Computed values

Formula; Space group; Method; Remark; Result
vertical WSTe/Mo0.75W0.25Te2 heterostructure of monolayers; -; r2SCAN+rVV10; -; "binding energy per unit area 17.7 meV/Å^2; separation between the two sheets 3.94 Å; interface dipole energy -0.0665 eV"
α-Ti3AlC2(0001)/ε-Cu15Si4(110); -; r2SCAN+rVV10; -; "work per unit area to separate the interface into two free surfaces 3.76 J/m2; shortest interfacial contact distance 2.46 Å; V_CPD 0.198 eV"
tetragonal SnO2(100)/cubic KZnF3(110); -; r2SCAN+rVV10; -; "work per unit area to separate the interface into two free surfaces 1.63 J/m2; shortest interfacial contact distance 1.93 Å; interface dipole potential 1.16 eV"
interface of AlAsSb (Sb content 37.5%) with InAlAs (In content 18.75%) on InP(001); -; HSE06 + spin-orbit coupling; -; "barrier height for electrons going from the first layer to the second layer -0.0536 eV; barrier height for holes going from the first layer to the second layer 0.284 eV; calculated bandgap of the first layer 1.52 eV; calculated bandgap of the second layer 1.75 eV"
Fm-3m Xe(110) on Pn-3m Cu2O(110); -; r2SCAN+rVV10; -; "work per unit area to separate the interface into two free surfaces 0.284 J/m2; shortest interfacial contact distance 2.67 Å; interface dipole potential -1.38 eV"
C2Nb2Ti; C2/c, No. 15; DFT (r2SCAN); -; atomic volume 12.9 A^3/atom
Fm-3m Ir(111) on R-3c InBO3(10-11); -; r2SCAN+rVV10 with HSE06 band edges; this method failed a lab check: a barrier's change between two metals on one substrate; "n-type SBH 1.57 eV; p-type SBH 3.18 eV"
rhombohedral SrSn2As2(0001)/β-MoTe2(001); -; r2SCAN+rVV10; -; "work per unit area to separate the interface into two free surfaces 0.338 J/m2; shortest interfacial contact distance 3.57 Å; V_CPD -0.988 eV"
monolayer GeS on TiN(100); -; r2SCAN+rVV10; -; "unrelaxed work of separation W_sep 0.702 J/m2; sheet-to-surface distance 2.87 Å; contact work function 2.81 eV; vacuum level change (sheet-covered minus bare surface) 0.780 eV"
cubic Nb3Ge(110)/fcc Cu(100), coincidence cell 3; -; r2SCAN+rVV10; -; "work per unit area to separate the interface into two free surfaces 3.82 J/m2; shortest interfacial contact distance 2.57 Å; V_CPD -0.891 eV"
rhombohedral NiCl2(0001)/rhombohedral CuInO2(01-12); -; r2SCAN+rVV10; -; "work per unit area to separate the interface into two free surfaces 0.374 J/m2; shortest interfacial contact distance 3.15 Å; interface dipole potential 0.317 eV"
IrY on amorphous Al2O3; -; DFT (r2SCAN); "a learned potential made the glass; this method failed a lab check: effective work function on HfO₂"; effective gate work function φm,eff 3.51 eV
V12CoAl3; Pmmm; DFT (r2SCAN); -; atomic volume 13.3 A^3/atom
vertical ZrSeS/MoSeS heterostructure of monolayers; -; r2SCAN+rVV10 with HSE06 band edges; -; barrier height for electrons going from the bottom layer to the top layer -0.502 eV
vertical PbO/PtSe2 heterostructure of monolayers; -; HSE06 with r2SCAN's spin-orbit shift; -; "calculated bandgap of the bottom layer 1.74 eV; calculated bandgap of the top layer 3.56 eV"
P63/mmc Re(0001) on P-3m1 Pr2O2S(0001); -; r2SCAN+rVV10 with HSE06 band edges; "this method failed a lab check: a barrier's change between two metals on one substrate; 4f levels left out"; "n-type SBH 1.40 eV; p-type SBH 2.47 eV"
TaN/InAlAs2(110) Schottky junction; -; r2SCAN with HSE06 band edges; "this method failed a lab check: a barrier's change between two contacts on one III–V crystal; this method failed a lab check: a barrier's change between two nitrides or other such compounds on Si or Ge"; "n-type SBH 0.810 eV; p-type SBH 0.550 eV"
cubic TiN(100)/tetragonal LaOF(001); -; r2SCAN+rVV10; -; "shortest interfacial contact distance 2.08 Å; interface dipole potential -0.540 eV"
hexagonal MoTe2(0001) covered by cubic ScPt(110), coincidence cell 2; -; r2SCAN+rVV10 with HSE06 band edges; this method failed a lab check: a barrier's change between two metals on one substrate; "n-type SBH 0.295 eV; p-type SBH 0.913 eV"
wurtz-kesterite Ag2ZnSiS4(010)/rhombohedral YI3(0001) stack; -; r2SCAN+rVV10 with HSE06 band edges; -; "barrier height for holes going from the film to the substrate 0.138 eV; barrier height for electrons going from the substrate to the film -0.261 eV"
tetragonal ZrSiS(001)/hexagonal Ru(0001); -; r2SCAN+rVV10; -; "work per unit area to separate the interface into two free surfaces 2.20 J/m2; shortest interfacial contact distance 2.29 Å; V_CPD -0.288 eV"
Im-3m Li(100) on I4/mmm HfH2(112), fit 4; -; r2SCAN+rVV10; -; "work per unit area to separate the interface into two free surfaces 1.62 J/m2; shortest interfacial contact distance 1.82 Å; V_CPD -0.330 eV"
Fd-3m PrMg2(100) on Fm-3m SnF3(100); -; r2SCAN+rVV10; this method failed a lab check: work of separation; work per unit area to separate the interface into two free surfaces 5.65 J/m2
bcc Na(110)/orthorhombic FeAl3Si2(001), coincidence cell 2; -; r2SCAN+rVV10; -; "work per unit area to separate the interface into two free surfaces 1.51 J/m2; shortest interfacial contact distance 3.05 Å; V_CPD -1.70 eV"